Simulation summary

When orthorhombic Na2PdH3 (space group Immm) is calculated with isotropic Eliashberg theory in PBEsol, the superconducting Tc within the isotropic approximation to Eliashberg theory is 1.3 K.